First-principles data

| Crystal | System | Theory | Remark | Bond dissociation energy (BDE) at 0 K [eV] |
|---|---|---|---|---|
| gas-phase dissociation SiMe2(NEt2) → SiMe2 + NEt2 | - | r2SCAN-D4//ωB97X-D3(BJ) | not checked against measurements | 2.93 |
| reaction SiClBr2I(g) → SiBr2I(g) + Cl(g) | - | PBE0-D3(BJ)//ωB97X-D3(BJ) | not checked against measurements | 4.31 |
| vapor-phase MnI(CO)4 splitting into neutral MnI(CO)3 and CO fragments | - | ωB97M-V//ωB97X-D3(BJ) | not checked against measurements; a ground state's spin is unsure | 1.06 |
| the gas-phase dissociation IrH(chd) → IrH + chd | chd: 1,3-cyclohexadiene | r2SCAN-D4//ωB97X-D3(BJ) | not checked against measurements | 3.25 |
| gas-phase dissociation Mo(cod)(CO)4 → Mo(CO)4 + cod | cod: 1,5-cyclooctadiene | r2SCAN-D4//ωB97X-D3(BJ) | not checked against measurements | 2.27 |
| the gas-phase dissociation ZrCl2Br2 → ZrClBr2 + Cl | - | r2SCAN-D4//ωB97X-D3(BJ) | not checked against measurements | 4.93 |
| gas-phase dissociation GaMe3(PH3) → GaMe2(PH3) + CH3 | - | r2SCAN-D4//ωB97X-D3(BJ) | not checked against measurements | 2.91 |
| vapor-phase ReO(OH) splitting into neutral ReO and OH fragments | - | CCSD(T)//ωB97X-D3(BJ) | not checked against measurements; some of this molecule's thresholds have a large triples correction; a ground state's spin is unsure; lacks the spin-orbit correction | 4.97 |